Calculated properties

Calculations on the gas-phase protolysis SiH(CH3)3 + HI → SiI(CH3)3 + H2 with ωB97M-V//ωB97X-D3(BJ) yield a molar reaction enthalpy ΔrH at T = 298 K of -86.0 kJ/mol, a Gibbs free energy of reaction at 100 °C and 1 bar of -76.1 kJ/mol, a Gibbs free energy of reaction at 200 °C and 1 bar of -73.8 kJ/mol, a Gibbs free energy of reaction at 300 °C and 1 bar of -71.7 kJ/mol and a Gibbs free energy of reaction at 400 °C and 1 bar of -69.9 kJ/mol.
With ωB97M-V//ωB97X-D3(BJ), we obtain for gaseous TiI3⁻ (triplet, anion of: titanium triiodide) (remark: the singlet is spin-contaminated, so the true gap is probably about twice this) a singlet energy relative to the triplet (without ZPE) of 0.36 eV.
Calculations on an O atom (bonded to 1 In and 2 Ga at 1.88 to 2.14 Å) in a-InGaZnO₄ model prepared by cooling at 3 K/ps (defect-free, quenched sample 5) with r2SCAN with semicore states (remark: such values missed their lab check; a learned potential made the glass) yield a nuclear quadrupole coupling constant C_Q of ¹⁷O of 3.44 MHz.
Calculations on the Al vacancy on Al-terminated θ-CuAl2(001) (ideal cut, lowest-energy termination) with PBEsol (remark: the same calculation in r2SCAN missed its lab check on pure metals' adatoms) yield a migration energy barrier of 0.66 eV and a total activation energy of diffusion (E_form + E_mig), stoichiometric crystal at 300 °C of 1.39 eV.